Computed values

## TiN(001)/m-HfO<sub>2</sub>(010)/TiN(001) stack, Ti atom (bonded to 6 N at 1.90 to 2.33 Å; bonded to the added N; in the electrode's outer plane) at N on O's site (2.1 Å into the monoclinic HfO2(010) from the electrode's outer plane) in a stack
PBEsol ΔSCF on r²SCAN geometries results
remark: atoms' shifts narrowly missed their lab check; one small model of the interface; the stack has a lower, rebuilt form; includes a wider rearrangement of the stack; atoms move off their sites
E<sub>B</sub>(Ti 2p, with defect) − E<sub>B</sub>(Ti 2p, same atom without defect): 0.34 eV
initial-state contribution to the Ti 2p core-level shift relative to the same atom without the defect: 0.09 eV
screening part of the defect-induced Ti 2p core-level shift (same atom, with vs. without the defect): 0.25 eV